rhombohedral ZnInGaO₄ in #160, Ba_Zn defect | DD-RSH-CAM | emission FWHM at 300 K for electron capture in charge state +1 0.67 eV
amorphous oxide of In and Zn in the atomic ratio 1:2, Zn atom (bonded to 4 O; 3.30 Å from the defect) at interstitial H (charge -1; as a hydroxyl; nearest metals Zn at 2.5 Å, Zn at 2.5 Å, In at 2.5 Å, Zn at 2.6 Å and Zn at 2.8 Å) | r²SCAN (remark: such values missed their lab check; a learned potential made the glass; metals trap two of the electrons, and in HSE06 such forms are almost never as stable as charge +1) | electric quadrupole interaction constant C_Q(⁶⁷Zn) -7.5 MHz | quadrupolar asymmetry 0.45
amorphous SiO₂ with 4.1 OH per 100 Å² of surface, reaction O-H* + Hf(MeCp)2Me(OMe) → O-Hf(MeCp)2(OMe)* + CH4 (Hf(MeCp)2Me(OMe) = methoxo(methyl)bis(methylcyclopentadienyl)hafnium) at a full inhibitor layer of acetic acid (bound by AcOH + OH* → C2H3O2* + H2O; 3.4 per nm²), 1.45 nm² cell | optB88-vdW//r2SCAN+rVV10 (remark: not checked against measurements; one patch of a glass that a learned potential made; the slab has a lower form) | apparent barrier (transition state vs. separated reactants) 0.60 eV | activation energy from the adsorbed state 1.73 eV | ΔE_TS = E_TS(with inhibitor) − E_TS(without inhibitor), best site on each surface 1.66 eV
the aqueous reaction H3PO4 + InCl2(NH2)(H2O) → NH3 + P(O)(OH)2(OInCl2(H2O)), undissociated molecules at 1 mol/L in pure water, no explicit solvent | PBE0-D3(BJ)/SMD//B3LYP-D4 (remark: checked against only a few measurements) | Gibbs free energy of reaction at 25 °C 4.7 kJ mol⁻¹
the gas-phase reaction AsH2(NiPr2) → AsH3 + iPrN=CMe2 | transition-state theory on CCSD(T)//PBE0-D3(BJ) (remark: not checked against measurements) | log10 of the high-pressure-limit rate constant in s⁻¹ at 200 °C -13.1 | log10 of the high-pressure-limit rate constant in s⁻¹ at 300 °C -8.4 | log10 of the high-pressure-limit rate constant in s⁻¹ at 400 °C -5.2
Rh substituting for W in amorphous W₆₄B₂₀N₁₆, mean over sites | r²SCAN (remark: not checked against measurements; a learned potential made the glass; sites were chosen for an easy hop of the host's atom) | E_b(solute–V_W), neighbouring pair, positive for attraction 0.12 eV | migration energy for exchange with a neighbouring W vacancy 0.70 eV | E_a(vacancy hop) − E_a(W self-hop), from barrier difference minus vacancy binding -0.30 eV
monoclinic HfO2 in P21/c, N on O's site next to a vacancy of O, charge -1, on the O site with 4 Hf at 2.14 to 2.25 Å, atom: N with 4 Hf at 2.08 to 2.19 Å and 2 O at 2.56 to 2.68 Å, part of the defect | PBEsol ΔSCF on r2SCAN geometries (remark: such values missed their lab check) | N 1s XPS chemical shift vs. N on the O site (q = -1) 0.06 eV
orthorhombic SrAu₂In₂ in #62, r2SCAN structure, axes b < a < c | r²SCAN | ballistic conductance per unit area across the (111) plane 0.419 ×10¹⁵ S/m²
C54 TiSi₂ (101) twin boundary with interstitial nitrogen, 1.24 solute atoms per nm², with a the shortest axis and c the longest | GGA-PBEsol (remark: not checked against measurements) | segregation energy from the same sort of site in bulk TiSi₂ (negative if bound) at the most stable site -0.54 eV
the gas-phase dissociative ionization e⁻ + CoF2(OH) → CoF2 + OH⁺ + 2 e⁻ | CCSD(T)//ωB97X-D3(BJ) (remark: not checked against measurements) | 0 K thermochemical threshold energy 15.17 eV
gaseous GeMe3(NHtBu), name: (tert-butylamino)trimethylgermane | binary-encounter-Bethe (BEB) theory on Hartree-Fock orbitals with an ωB97M-V threshold (remark: not checked against measurements) | ⟨σ_ion v⟩ for Maxwellian electrons at kT_e = 2 eV 6e-16 m³/s | ⟨σ_ion v⟩ for Maxwellian electrons at kT_e = 3 eV 4.6e-15 m³/s | ⟨σ_ion v⟩ for Maxwellian electrons at kT_e = 5 eV 3e-14 m³/s | ⟨σ_ion v⟩ for Maxwellian electrons at kT_e = 10 eV 1.7e-13 m³/s
BaCu2P4 in Fddd, r2SCAN structure, axes a < b < c | LAK + Boltzmann transport with a constant relaxation time (remark: the same calculation in r2SCAN missed its lab check on Hall coefficients for a constant mean free path) | normal Hall coefficient at 295 K (low field along a, negative for n-type conduction) -19.8 ×10⁻¹⁰ m³/C | ordinary Hall effect (OHE) coefficient in a weak b-axis magnetic field at 295 K (negative for electrons) 38.5 ×10⁻¹⁰ m³/C | ordinary part of the weak-field Hall coefficient at 295 K for H//c (R_H < 0 if electron-like) 10.9 ×10⁻¹⁰ m³/C | 295 K ordinary Hall coeff. (low field, avg. over directions, − for electrons, + for holes) 9.88 ×10⁻¹⁰ m³/C
Ge(100)-(2×1), with one OH and one H on each dimer, and every OH on the same side of the row, band of the rock of CH3 bonded to Si (the highest in wavenumber of 3 such; 3 modes per cell) at the reacting site after the step O-H* + SiMe3(NMe2) → O-SiMe3* + HNMe2, 1.3 nm² cell | GGA-PBEsol (remark: the product may have lower forms) | intensity-weighted mean harmonic frequency 827 cm-1
clean ruthenium (0001) surface, HfCl4 adsorbed on a full inhibitor layer of diethyl disulfide (bound by Et2S2 → 2 C2H5S*; 2.5 per nm²), less one molecule per cell,, 1.57 nm² cell | r2SCAN+rVV10 (remark: not checked against measurements) | energy change on adsorption of the intact molecule (negative if bound) -3.12 eV
one Ar atom on free-standing monolayer h-BN with a triangular nine-atom hole (six B and three N) whose 9 rim atoms each carry one H | transition-state theory on RPBE-D3(0) on r2SCAN+rVV10 geometries (remark: not checked against measurements; rough, by a factor of ten or more; no tunnelling) | log₁₀ of the per-pore translocation rate in s⁻¹ from gas at 25 °C and 1 bar 5.6 | log₁₀ of the per-pore translocation rate in s⁻¹ from gas at 400 °C and 1 bar 6.2
sinoite (Si₂N₂O), V_N-Hᵢ, charge +1, spin 1/2, about C1 symmetry, nucleus: Si with 1 O at 1.66 Å and 3 N at 1.71 to 1.72 Å, 3.1 Å from the atom with the most spin | r2SCAN on HSE06 geometries (remark: this charge is never the stable one) | local spin population from Voronoi analysis 0.005 electrons